1. orthorhombic RbNa₅As₂ (rubidium sodium arsenide) (#71): HSEsol computed band gap 0.3 eV
2. tetragonal NaSrAgC₄ (sodium strontium silver carbide) (#107): DFT-r2SCAN computed band gap 2.1 eV
3. triclinic (H₃O)Sr(HSO₄)(SO₄) (#2): r2SCAN+rVV10 computed band gap 6.4 eV
4. hexagonal intermetallic NaCaBi (#194): DFT-HSE06 computed band gap 0.0 eV
5. Ga4SeS5 (Pmm2): DFT-HSE06 computed band gap 1.8 eV
6. SrEuRu4P4 (P4/mmm): DFT-r2SCAN computed band gap 0.0 eV
7. LiErS2 (P63mc): DFT-HSE06 (remark: 4f levels left out) computed band gap 3.0 eV
8. rhombohedral Ni₃Co₂MnO₈ (nickel cobalt manganese oxide) (#166): r2SCAN+U computed band gap 0.0 eV
9. trigonal thorium ditelluride (#164): r2SCAN+rVV10 computed band gap 1.7 eV
10. tetragonal KClF₂ (#140): r2SCAN+rVV10 computed band gap 3.5 eV
11. monoclinic Cs₄AsI (#11): DFT-r2SCAN computed band gap 0.5 eV
12. orthorhombic intermetallic LaMg₂PtIn₂ (#63): DFT-r2SCAN computed band gap 0.0 eV